Calculated properties

formula & space group & system & theory & remark & result \\
\hline
TaTi2Mo5 & P42/mmc & - & rev-vdW-DF2 & - & electronic density of states near the Fermi level (within about 0.4 eV) 1.019 states/eV per atom \\
Pt$_2$Ag & - & (11$\bar{2}$0) surface slab, ~12 Å thick ({110} of the parent cubic lattice) & rev-vdW-DF2 & - & WF 5.2 eV \\
(110)-oriented CoNiZn$_2$ surface & Fm$\bar{3}$m, cubic & t$_{film}$ = 6.0 Å & PBEsol+DMFT & - & highest long-lived on-site d-electron moment in the paramagnetic (PM) phase 0.872 Bohr magnetons; largest instantaneous d-shell moment m$_{inst}$ 1.478 Bohr magnetons; mass enhancement m*/m 2.522 \\
LaFeSi2 & Cmcm & (100) surface, 6.2 Å film & r2SCAN & - & WF 3.8 eV \\
ScAu8Ag2 & - & (100) film, about 14 Å thick (on the ordered crystal's own axes), with Li for the outermost Ag & PBEsol & doubtful & electronic density of states near the Fermi level (within about 0.2 eV) 0.264 states/eV per atom \\
EuNiGe3 & I4mm & (100) surface, 4.3 Å film & r2SCAN & - & E$_{surf}$ 0.9 J/m2 \\
SrPdP & P213 & (001) surface, 9.5 Å film & r2SCAN+SOC & - & electronic density of states near the Fermi level (within about 0.2 eV) 0.419 states/eV per atom \\
NbO$_2$ & P$\bar{1}$, triclinic & - & r2SCAN & - & electronic density of states near the Fermi level (within about 0.2 eV) 0.237 states/eV per atom \\
WAl$_4$ & P1, triclinic & - & v2-sregTM & - & electronic density of states near the Fermi level (within about 0.4 eV) 0.325 states/eV per atom \\
Mo$_3$Ir$_2$Cu$_3$ & R32, rhombohedral & neutral missing Ir atom ($\mathrm{v_{Ir}}$), 32-site supercell, all Δμ = 0 relative to the elemental phases & SOGGA & doubtful: it includes the strain energy of another functional's geometry & defect formation enthalpy ΔH$_f$ 3.4 eV \\
Pb$_4$Cd$_2$Se$_5$Te & P$\bar{3}$m1, trigonal & neutral missing Cd atom ($\mathrm{v_{Cd}}$), 36-atom simulation cell & PBEsol & - & computed widest gap in the density of states around E$_F$ 0.453 eV; computed occupied-unoccupied gap 0.000 eV \\
Ag3PS4 & Pmn21 & Ta substituting for Ag (site 1 of 2), 1 in 12 & HSE06 & - & cell parameter a 7.605 Å; cell parameter along the b axis 7.218 Å; lattice parameter c 6.661 Å; mean distance between the dopant and its 4 nearest neighbours 2.307 Å; change in average atomic volume 3.937 % \\
Cs$_3$Li$_3$As$_2$ & R$\bar{3}$m, rhombohedral & - & PBEsol & - & cell parameter a 6.415 Å; lattice parameter c 22.23 Å \\
Ag$_2$HgBr$_2$I$_2$ & C2, monoclinic & Cu at the Ag position ($\mathrm{Cu_{Ag}}$) (site 1 of 2), 1 of 10 replaced & r2SCAN & - & computed widest gap in the density of states around E$_F$ 1.151 eV; computed occupied-unoccupied gap 1.151 eV \\
(110)-oriented CeAgCd$_2$ surface & Fm$\bar{3}$m, cubic & t$_{film}$ = 5.0 Å & HISS & - & WF 3.4 eV \\
TiRhSi & Pnma & (100) surface, 12.4 Å film & PBEsol & - & electronic density of states near the Fermi level (within about 0.2 eV) 0.746 states/eV per atom \\